formula & theory & remark & hopping diffusion barrier along the second easiest direction [eV] \\
\hline
single B atom adsorbed on clean orthorhombic NiSi(010) (Pnma axes, b shortest) & r²SCAN+rVV10 & this method missed its lab check on barriers; it lies within the top layers, so is no ordinary adatom; probably depends on the cell's size; the thin slab distorts; the surface is metastable, as it has a lower form & 1.265 \\
single Na atom adsorbed on W(100) & r²SCAN+rVV10 & this method missed its lab check on barriers; the program warned about an electronic state; the slab's magnetism may be an artefact & 0.128 \\
single B atom adsorbed on Mo(211) & DFT (PBEsol) & the same calculation in r2SCAN+rVV10 missed its lab check on barriers; the saddle lies beneath the surface & 1.883 \\
a single Sb adatom on bare Si(100), with buckled dimers (p(2×2)) & HSE06//r²SCAN+rVV10 & the same calculation in r2SCAN+rVV10 missed its lab check on barriers; the adatom is metastable, as it's lower once it enters or rearranges the surface; probably depends on the cell's size & 1.311 \\